[r2SCAN+rVV10//rev-vdW-DF2] reaction Ir(acac)3(g) + 9/2 CH3OH(g) → Ir(s) + 6 CH3CHO(g) + 3/2 C2H4(g) + 9/2 HCHO(g), acac: acetylacetonate (remark: this method missed its lab check, putting depositions too far uphill): electronic reaction energy = 7.82 eV, reaction free energy with each gas at 1 bar (200 °C) = 1.45 eV, reaction free energy with each gas at 1 bar (300 °C) = 0.33 eV, reaction free energy with each gas at 1 bar (400 °C) = -0.78 eV
[RPBE//rev-vdW-DF2] reaction 3 Mo(CO)6(g) + 2 SiHCl3(g) → Mo3Si(s) + SiCl4(g) + 18 CO(g) + 2 HCl(g) (remark: this method missed its lab check, putting depositions too far uphill): electronic reaction energy = 13.93 eV, reaction free energy with each gas at 1 bar (200 °C) = 2.14 eV, reaction free energy with each gas at 1 bar (300 °C) = -0.11 eV, reaction free energy with each gas at 1 bar (400 °C) = -2.32 eV
[optB88-vdW//rev-vdW-DF2] reaction Mo(N(CH3)2)4(g) + 2/3 Si3H8(g) → MoSi2(s) + 4 CH3NCH2(g) + 14/3 H2(g) (remark: this method missed its lab check, putting depositions too far uphill): electronic reaction energy = 1.86 eV, reaction free energy with each gas at 1 bar (200 °C) = -3.25 eV, reaction free energy with each gas at 1 bar (300 °C) = -4.15 eV, reaction free energy with each gas at 1 bar (400 °C) = -5.05 eV
[optB88-vdW//rev-vdW-DF2] reaction TaI5(g) + 13/8 Si2Cl6(g) + 39/8 H2(g) → TaSi2(s) + 5/4 SiI4(g) + 39/4 HCl(g) (remark: this method missed its lab check, putting depositions too far uphill): electronic reaction energy = 6.88 eV, reaction free energy with each gas at 1 bar (200 °C) = 4.36 eV, reaction free energy with each gas at 1 bar (300 °C) = 3.85 eV, reaction free energy with each gas at 1 bar (400 °C) = 3.35 eV